Computed values

Calculations on Ag diffusing by the vacancy mechanism in Ni2Al3 (space group P-3m1) (substituting for Al, as a complex with a vacant Al site) with DFT-r2SCAN (remark: in the lowest pair an atom of Ni has filled the Al vacancy and left its own site empty) yield a Bader charge of Ag in the lowest-energy configuration of -0.45 e, an Ag magnetic moment in the lowest-energy configuration of 0 μ_B, a defect-induced volume change upon relaxation, lowest-energy state of -4.9 Å^3, a nearest silver-nickel separation in the lowest-energy state of 2.64 angstrom and a nearest silver-aluminum separation in the lowest-energy state of 2.70 angstrom.
Calculations on interstitial Au in NiSi2 (space group Fm-3m) with RPBE on r2SCAN geometries (remark: not checked against measurements; it pushes an atom of Si off its site) yield a heat of solution of Au from bulk gold of 3.14 eV.
With DFT-r2SCAN, we obtain for interstitial Cd in ZrC (space group Fm-3m) (remark: not checked against measurements; it pushes an atom of C off its site) a heat of solution of Cd from bulk cadmium of 7.94 eV.
Calculations on antipolar orthorhombic (Pbca) ZrO2 with Mg on 3.12% of the cation sites and W on 3.12% of the cation sites (stress-free, one quasi-random Zr30MgWO64 cell) with r2SCAN+rVV10 (remark: not checked against measurements) yield a shortest axis of the pseudocubic unit cell of 5.023 angstrom, a bpc (apc ≤ bpc ≤ cpc) of 5.077 angstrom and a long-axis lattice parameter of the pseudocubic cell of 5.248 angstrom.
Calculations on an O atom (in CH3AlClO3; bonded to O and Al; accepting an H bond from O) of the adsorbed product of the step O-AlMeCl* + O3 → O-AlCl(OOOMe)* (earlier: AlMe2Cl monomer binds at O-H and loses Me as CH4) on hydroxylated α-Al2O3(0001) surface with 15.3 bridging OH groups per nm² (at a coverage of 0.73/nm²) with r2SCAN ΔSCF on r2SCAN+rVV10 geometries (remark: not checked against measurements; the product may have lower forms; less sure, as electrons probably drifted into a level that the hole pulls down) yield a chemical shift ΔEb of the oxygen 1s binding energy relative to oxygen bonded to oxygen in O3 vapour of -5.65 eV and a final-state contribution to the O 1s core-level shift relative to O bonded to O in gas-phase O3 of -1.89 eV.
With DFT-PBEsol, we obtain for the band of the O-H stretch of OH bonded to Si (one mode per cell) at the reacting site before the step O-SiMe3* + ZrCp(NMe2)3 → O-Zr(C5H5)(NMe2)2* + SiMe3(NMe2) (earlier: SiMe3(NMe2) binds at O-H and loses NMe2 as HNMe2) on α-cristobalite SiO2(101) with 4.9 single silanols per nm² (1.6 nm² cell) a mean internuclear distance r of the bonds taking part in the stretch of 0.975 angstrom.
Calculations on an O atom (bonded to 1 In, 1 Ga and 2 Zn; 3.03 Å from the defect) at interstitial H (charge -1; as a hydroxyl; nearest metals Zn at 2.3 Å, Zn at 2.4 Å, In at 2.5 Å, Zn at 2.7 Å and Ga at 2.8 Å) in amorphous In-Ga-Zn-O (In:Ga:Zn = 5:1:3) with DFT-r2SCAN (remark: not checked against measurements; a learned potential made the glass; the structure isn't a minimum in HSE06; it may ionize in a larger cell; metals trap two of the electrons, and in HSE06 such forms are almost never as stable as charge +1; includes a lasting rearrangement of the glass; without the cell's charged background, about 0.2 eV higher per unit of positive charge; with the core hole its sign may differ) yield an initial-state chemical shift of the O 1s binding energy from its mean in the defect-free film of -0.09 eV and a defect-induced initial-state shift in the O 1s binding energy of the same atom of -0.36 eV.
Calculations on Mo_Al in AlN (spin-2 center in the -1 charge state, symmetry close to C1) with PBEsol on HSE06 geometries yield a spin population summed over all Al atoms of 0.52 electrons, a spin population summed over all Mo atoms of 2.64 electrons and a spin population summed over all N atoms of 0.84 electrons.
With RPBE, we obtain for an O₂Ge≡Ge• centre near the GeO2/Ge(001) interface, model 2 (1.1 Å into the amorphous GeO2 from interface 1, total charge 0, reaction: Ge• + NH3 → Ge-NH2 + H) (remark: one path at one site in one model; the bonds that change differ from those named; the released atom ends up bonded, not free; a carrier stays in the bands, so the reacting atoms have another charge; not checked against measurements) an ETS − EIS of 1.49 eV, a reverse reaction barrier of 1.00 eV and a reaction energy (negative = exothermic) of 0.48 eV.
With PBEsol ΔSCF on r2SCAN+rVV10 geometries, we obtain for a C atom (bonded to H and C, and to 3 Mo of the surface; one of 2 alike) of intact adsorbed C2H2 on pristine molybdenum (110) substrate (at a coverage of 0.89/nm²) a C 1s BE (vs. EF, one-point calibration to experiment) of 283.77 eV.
With harmonic transition-state theory on RPBE//rev-vdW-DF2, we obtain for the reaction Ir(EtCp)(chd)* → Ir(cyclo[C(CHCH3)CHCHCHCH])(chd)* + H* on Ir(211) precovered with 7.7 O per nm² (1.82 nm² cell, chd: 1,3-cyclohexadiene) (remark: an adsorbate's ring lies on the surface, and has nearly left its metal; DFT didn't follow the whole path; may be too fast, as any rise to the separated fragments isn't counted; the reactant is unbound in this method, so this means little) a log10 of the forward rate constant in s⁻¹ at 200 °C of 7.4, a log10 of the forward rate constant in s⁻¹ at 300 °C of 8.3 and a log10 of the forward rate constant in s⁻¹ at 400 °C of 9.0.
With ωB97M-V//r2SCAN+rVV10, we obtain for the etch step *Zn + *SH + HCl(g) → *Zn-Cl + H2S(g) (HCl turning SH into H2S; once the site has reacted with 1 HCl) on clean zb ZnS(110) slab (A = 1.22 nm² per surface cell) (remark: not checked against measurements; a barrierless path may exist; the product is barely a minimum) a backward barrier from the adsorbed product state of 0.10 eV.